Calculated properties

* Si [Fd-3m, cubic], Au_Si at the 30° Shockley partial, Burgers vector 1/6⟨112⟩, line along ⟨110⟩, glide plane (111), core structure: glide set, with its core atoms paired along the line, one defect per 15.4 Å of line: r2SCAN (remark: this method missed its lab check) binding energy to the dislocation (positive = attractive) at a Fermi level 0.14 eV above the VBM 1.28 eV, binding energy to the dislocation (positive = attractive) at a Fermi level 0.73 eV above the VBM 1.51 eV
* GaAs [F-43m, cubic], substitutional Mg on the Ga site at the Ga-core 30° Shockley partial, Burgers vector 1/6⟨112⟩, line along ⟨110⟩, glide plane (111), core structure: glide set, with its core atoms paired along the line, one defect per 16.0 Å of line: r2SCAN (remark: this method missed its lab check in Si; includes the potential of a charged line, which depends on the cell) binding energy to the dislocation (positive = attractive) at a Fermi level 0.18 eV above the VBM 0.69 eV, binding energy to the dislocation (positive = attractive) at a Fermi level 0.88 eV above the VBM 0.23 eV